Calculated properties

Task: estimate the r²SCAN result for CsVF₃ in R3̄m, No. 166.
Answer: calculated band gap 2.84 eV